Simulation summary

gaseous Si(CH3)3(OC(CH3)(CHC(CH3)(O))) / PBE0-D3(BJ) / Si–O distance 1.68 Å / Si–C distance 1.86 Å
first intermediate in the aqueous cleavage of the Si-O bond of SiF3-OSiF3 (a cluster model of SiO2) by F⁻, 3 further explicit waters, etchant at 1 mol/L, associative path; at this point: adduct / B3LYP-D4/C-PCM / silicon–oxygen separation along the bond to the leaving group 1.671 Å
the third intermediate in the aqueous cleavage of the Si-O bond of Si(OH)3-OH by H2O2 (keeping its O-O bond), 3 further explicit waters, etchant at 1 mol/L, associative path; at this point: adduct / B3LYP-D4/C-PCM / silicon–oxygen separation along the bond to the leaving group 1.917 Å
first transition state in the aqueous cleavage of the Si-O bond of Si(OSiH3)2(NH2)-OSiH3 (a cluster model of silicon oxynitride) by HF, 3 further explicit waters, etchant at 1 mol/L, associative path; at this point: Si-F forms / B3LYP-D4/C-PCM / silicon–oxygen separation along the bond to the leaving group 1.616 Å / imaginary frequency magnitude 121 cm^-1 / Si···F distance for the bond being formed 2.348 Å / angle θ between the incipient bond and the bond to the leaving group (LG) 80 °
third transition state in the aqueous cleavage of the Si-O bond of SiF3-OSi(OH)3 (a cluster model of SiO2) by HF2⁻ with NH4⁺, 3 further explicit waters, etchant at 1 mol/L, its parts already together, associative path; at this point: H transfer / B3LYP-D4/C-PCM / silicon–oxygen separation along the bond to the leaving group 1.882 Å / imaginary frequency magnitude 564 cm^-1
first transition state in the aqueous cleavage of the Si-O bond of Si(CH3)(OH)2-OSiH3 (a cluster model of a low-k organosilicate) by HF2⁻, 3 further explicit waters, etchant at 1 mol/L, associative path; at this point: Si-F forms and H transfer / B3LYP-D4/C-PCM / silicon–oxygen separation along the bond to the leaving group 1.705 Å / imaginary frequency magnitude 145 cm^-1 / Si···F distance for the bond being formed 2.148 Å / angle θ between the incipient bond and the bond to the leaving group (LG) 174 °
transition state in the aqueous cleavage of the Si-O bond of Si(CH3)2(OH)-OSi(OH)3 (a cluster model of a low-k organosilicate) by H3PO4, 3 further explicit waters, etchant at 1 mol/L, direct path with no adduct; at this point: Si-O forms, Si-O breaks and 2 H transfers / B3LYP-D4/C-PCM / silicon–oxygen separation along the bond to the leaving group 1.910 Å / imaginary frequency magnitude 515 cm^-1 / Si···O distance for the bond being formed 1.945 Å / angle θ between the incipient bond and the bond to the leaving group (LG) 173 °
second transition state for Si–O bond cleavage in Si(OSiH$_{3}$)$_{2}$(OCH$_{3}$)-OSiH$_{3}$ (SiO$_{2}$ cluster model) by HF in aqueous solution, 3 further explicit waters, etchant at 1 mol/L, associative path; at this point: H transfer / B3LYP-D4/C-PCM / silicon–oxygen separation along the bond to the leaving group 1.814 Å / imaginary frequency magnitude 343 cm^-1